[r2SCAN+rVV10] a-Nb2O5, one H2O molecule, most favorable site in one cell, center to nearest glass atom 1.66 Å before insertion, shortest contact after insertion 1.54 Å for H–O (remark: not checked against measurements; a learned potential made the glass; bonds of the glass change; for the intact gas, which may also react with the glass; counted from a lower form of the glass): insertion energy (from the gas phase, negative when bound) = -1.14 eV, ZPE correction to the solution energy = 0.11 eV
[optB86b-vdW on r2SCAN geometries] TiTaN2 [I41/amd], Ag at an interstitial site, alloy with an ordered atomic arrangement (remark: not checked against measurements; it pushes an atom of N off its site): E_sol(Ag) vs. bulk Ag = 11.12 eV
[RPBE on r2SCAN geometries] rhodium aluminide (RhAl) [Pm-3m], Ca replacing Al, chemical-potential range limited by precipitation of the pure elements or by vacancies forming spontaneously, without other compounds as competing phases (remark: not checked against measurements): solution energy of Ca under Rh-rich conditions, relative to bulk Ca = 0.20 eV, solution energy of Ca under Al-rich conditions, relative to bulk Ca = 1.78 eV
[DFT-r2SCAN] trinickel silicide (Ni3Si) [Pm-3m], Cu replacing Si (remark: not checked against measurements): solution energy of Cu relative to bulk Cu and bulk Si = 2.22 eV
[RPBE on r2SCAN geometries] nickel disilicide (NiSi2) [Fm-3m], Re replacing Ni, chemical-potential range limited by precipitation of the pure elements or by vacancies forming spontaneously, without other compounds as competing phases (remark: not checked against measurements): solution energy of Re under Ni-rich conditions, relative to bulk Re = 0.70 eV, solution energy of Re under Si-rich conditions, relative to bulk Re = -0.24 eV
[DFT-r2SCAN] interstitial Ni in amorphous Zn2SiO4, charge +1, Fermi level at the gap centre, ⟨lowest-energy site⟩ averaged over the simulation cells (remark: not checked against measurements; a learned potential made the glass): solution energy with bulk nickel as the reference state = 0.54 eV, formation energy with μ_Ni set to the energy of an isolated Ni atom = -4.05 eV
[optB86b-vdW on r2SCAN geometries] Ta4N3 [I4/mmm], Mo at an interstitial site, vacancy-ordered rock-salt structure (remark: not checked against measurements): E_sol(Mo) vs. bulk Mo = 8.00 eV
[RPBE on r2SCAN geometries] Pd2Si [P-62m], Ru on Si's site, the lowest of the inequivalent sites, rich limits set by the pure elements or spontaneous vacancies, ignoring other compounds (remark: not checked against measurements): solution energy of Ru under Pd-rich conditions, relative to bulk Ru = 1.27 eV, solution energy of Ru under Si-rich conditions, relative to bulk Ru = 3.26 eV
[DFT-r2SCAN] molybdenum phosphide (MoP) [P-6m2], C bound to the Mo vacancy, C coordinated by 3 P and 1 Mo, vacancy formation energy included, C from CH4 releasing H2, removed Mo referenced to elemental Mo (remark: not checked against measurements): E_sol (no ZPE) = 5.82 eV, E_sol (with ZPE) = 5.28 eV
[HSE06 on r2SCAN geometries] added nickel atom in amorphous SiO2 with OH/Si = 1/6, charge -1, Fermi level at the gap centre, ⟨lowest-energy site⟩ averaged over the simulation cells (remark: not checked against measurements; the glass is a bond-switching model; the glass settled further in some cells): formation energy with μ_Ni set to the energy of an isolated Ni atom = 0.44 eV
[DFT-r2SCAN] tantalum disilicide (TaSi2) [P6222], Ir replacing Si (remark: not checked against measurements): solution energy of Ir relative to bulk Ir and bulk Si = 0.93 eV